Calculated properties

Calculations on Rh2 Y1 Zn10 (Fmmm) with r2SCAN yield a hyperbolic window width of 0.00 eV and an average interband ε₂ between 800 and 2500 nm of 49.

With r2SCAN+rVV10, we obtain for Ni1 Pd1 Se4 (P2/m) a hyperbolic window width of 0.00 eV and an average interband ε₂ between 800 and 2500 nm of 40.

Calculations on Ge1 La1 Ni2 (R-3m) with r2SCAN yield a hyperbolic window width of 0.00 eV and an average interband ε₂ between 800 and 2500 nm of 25.

Calculations on Ni1 Rh1 Zn2 (P4/mmm) with r2SCAN yield a hyperbolic window width of 0.00 eV and an average interband ε₂ between 800 and 2500 nm of 26.

With r2SCAN, we obtain for Ag1 Sr1 Zn11 (C2/m) a hyperbolic window width of 0.00 eV and an average interband ε₂ between 800 and 2500 nm of 55.

Calculations on Pd1 Zn1 Zr6 (I4/mmm) with r2SCAN yield a hyperbolic window width of 0.00 eV and an average interband ε₂ between 800 and 2500 nm of 55.

Calculations on Zr2TiN2 (C2/m) with r2SCAN yield a hyperbolic window width of 0.00 eV and an average interband ε₂ between 800 and 2500 nm of 34.

With r2SCAN, we obtain for Hf4Cu2S (C2/m) a hyperbolic window width of 0.00 eV and an average interband ε₂ between 800 and 2500 nm of 37.

Calculations on La1 Ni1 Zn2 (R3m) with r2SCAN yield a hyperbolic window width of 0.00 eV and an average interband ε₂ between 800 and 2500 nm of 44.

With r2SCAN+rVV10, we obtain for Y5Sb4Te (I4/mmm) a hyperbolic window width of 0.00 eV and an average interband ε₂ between 800 and 2500 nm of 4.2.

Calculations on ordered Mg1.5Zn3.5Au2 (C2/m) with r2SCAN yield a hyperbolic window width of 0.00 eV and an average interband ε₂ between 800 and 2500 nm of 53.

Calculations on BaScV2O8 (P-3m1) with r2SCAN yield a hyperbolic window width of 0.18 eV and an average interband ε₂ between 800 and 2500 nm of 0.59.

With r2SCAN, we obtain for Ba1 Mg3 Zn1 (P63/mmc) a hyperbolic window width of 0.00 eV and an average interband ε₂ between 800 and 2500 nm of 35.

With r2SCAN, we obtain for Pt1 Rh5 Y6 (Cmmm) a hyperbolic window width of 0.00 eV and an average interband ε₂ between 800 and 2500 nm of 34.

With r2SCAN, we obtain for Al1 Pt2 Si1 (P21/m) a hyperbolic window width of 0.80 eV and an average interband ε₂ between 800 and 2500 nm of 20.

With r2SCAN, we obtain for Pt5Ge2 (C2/c) a hyperbolic window width of 0.00 eV and an average interband ε₂ between 800 and 2500 nm of 51.

Calculations on Ag2 Bi1 Y5 (I4/mcm) with r2SCAN yield a hyperbolic window width of 0.00 eV and an average interband ε₂ between 800 and 2500 nm of 36.

Calculations on CaAu4Sn5 (Immm) with r2SCAN yield a hyperbolic window width of 0.00 eV and an average interband ε₂ between 800 and 2500 nm of 42.

With r2SCAN+rVV10, we obtain for Au1 Bi8 Pt2 (C2/m) a hyperbolic window width of 0.00 eV and an average interband ε₂ between 800 and 2500 nm of 71.

Calculations on Mg6 Ni1 Rh2 (P42/mnm) with r2SCAN yield a hyperbolic window width of 0.00 eV and an average interband ε₂ between 800 and 2500 nm of 32.

Calculations on HfPd3Ga2 (P-3m1) with r2SCAN yield a hyperbolic window width of 0.00 eV and an average interband ε₂ between 800 and 2500 nm of 29.

With r2SCAN, we obtain for Ir1 Sc3 Te2 Zr3 (P-62m) a hyperbolic window width of 0.00 eV and an average interband ε₂ between 800 and 2500 nm of 36.

With r2SCAN, we obtain for Cu5 La1 Sc4 (P4/mmm) a hyperbolic window width of 0.00 eV and an average interband ε₂ between 800 and 2500 nm of 31.

With r2SCAN, we obtain for Ag1 Ca1 In1 (Imm2) a hyperbolic window width of 0.00 eV and an average interband ε₂ between 800 and 2500 nm of 27.

Calculations on Ba2 Pt3 Rh1 Sn4 (P-4m2) with r2SCAN yield a hyperbolic window width of 0.00 eV and an average interband ε₂ between 800 and 2500 nm of 37.

With r2SCAN, we obtain for W3 Zr4 (P6/mmm) a hyperbolic window width of 0.00 eV and an average interband ε₂ between 800 and 2500 nm of 48.

Calculations on Mo1 Nb1 S8 W2 (Pmm2) with r2SCAN+rVV10 yield a hyperbolic window width of 0.18 eV and an average interband ε₂ between 800 and 2500 nm of 2.6.

With r2SCAN, we obtain for Lu3 Pd4 (R-3) a hyperbolic window width of 0.00 eV and an average interband ε₂ between 800 and 2500 nm of 47.

With r2SCAN, we obtain for Al1 Mo1 V2 (P4/mmm) a hyperbolic window width of 0.00 eV and an average interband ε₂ between 800 and 2500 nm of 43.

With r2SCAN, we obtain for Ir1 Rh4 Ti1 (Cmmm) a hyperbolic window width of 0.00 eV and an average interband ε₂ between 800 and 2500 nm of 80.

With r2SCAN, we obtain for Ag2 Ga1 Zn8 (C2/m) a hyperbolic window width of 0.00 eV and an average interband ε₂ between 800 and 2500 nm of 53.

With r2SCAN, we obtain for Rh5 W1 (Amm2) a hyperbolic window width of 0.00 eV and an average interband ε₂ between 800 and 2500 nm of 73.